Simulation summary

According to r2SCAN+SOC, Ir3Rh3Pt2Al8 in C2/m, No. 12 (remark: doubtful: it includes the strain energy of another functional's geometry) has an enthalpy of formation of -1.04 eV atom⁻¹. At the GGA-PBEsol level, Gd6GeTe3Se2 in C2/m, No. 12 (remark: not the ground state) shows an electronic density of states near the Fermi level (within about 0.4 eV) of 2.283 states/eV per atom, a spin polarization P close to the Fermi level of -82.89 %, a Hill shear modulus of 39.31 GPa, an isotropic Young's modulus in the Voigt–Reuss–Hill (VRH) scheme of 98.28 GPa, a highest spin magnetic moment among all atomic sites of 6.869 Bohr magnetons and a VRH Poisson's ratio of 0.250. At the DFT-LDA level, SrY2Se4 in P2/m shows a hole effective mass (harmonic mean over directions) of 0.479 m₀. At the optPBE-vdW level, C6H11Cl3O2 in P21/c, No. 14 (at 1 GPa) shows a calculated Eg^dir of 5.435 eV. At the GGA-PBEsol level, CoPt7 in Fm-3m, No. 225 shows an electronic density of states near the Fermi level (within about 0.2 eV) of 1.575 states/eV per atom, a spin polarization P close to the Fermi level of -26.97 %, a Hill shear modulus of 90.89 GPa, an isotropic Young's modulus in the Voigt–Reuss–Hill (VRH) scheme of 245.8 GPa, an elastic stiffness c11 of 371.3 GPa and an elastic stiffness c12 of 230.4 GPa. According to r2SCAN meta-GGA, VCoGe in F-43m, No. 216 has an enthalpy of formation of -0.40 eV atom⁻¹. According to r2SCAN meta-GGA, Ca2RhZnO6 in C2/m (at 5 GPa) has a magnetization M of 0.30 μB/atom. At the HSE06 hybrid DFT level, RbZn2Br5 in C2, No. 5 shows a calculated Eg^dir of 4.712 eV and a hole effective mass (harmonic mean over directions) of 1.480 m₀. According to rVV10, Nb5Te2 in I4/mmm, No. 139 has an enthalpy of formation of -0.19 eV atom⁻¹. At the r2SCAN meta-GGA level, Ca2CdPBi in Cmc21 (-1.5% uniaxial strain along [100]) shows a strain energy per atom of 1.760 meV atom⁻¹ and a σ_uniaxial (tensile > 0) of -1.321 GPa. At the GGA-PBEsol level, YbScRh2Te2 in P-4m2, No. 115 shows a cell volume per atom of 21.0 Å3/atom. At the r2SCAN meta-GGA level, W2Ru3Ni in Cm, No. 8 (+2.4% biaxial strain in the (100) plane) shows a unit-cell parameter a of 8.861 Å, a cell parameter along the b axis of 2.787 Å, a length of lattice vector c of 7.738 Å, a density ρ of 14.10 g/cm3, a mean nearest-neighbour distance of 2.602 Å and a shortest Ni–X distance (X in the first shell) of 2.592 Å. At the LAK level, Ca4Ga3Ge in Pmm2, No. 25 shows an electronic density of states near the Fermi level (within about 0.2 eV) of 0.546 states/eV per atom. According to GGA-PBEsol, Y4Ru4Ga in C2/m, No. 12 (on the lattice of Y4Co4Ga) has an elastic-constant Debye temperature TD of 283.7 K. At the mBEEF level, Co5Ni2Ge4 in P3m1 shows a magnetization M of 0.56 μB/atom. According to HISS, hexagonal diamond Si (+1.5% shear strain between [0001] and [1-100]) (remark: doubtful) has an average electron effective mass of 0.26 m₀. In experiments on unstrained Si (phase not stated), the electron mass is 0.19 m_e (lowest value of the anisotropic mass).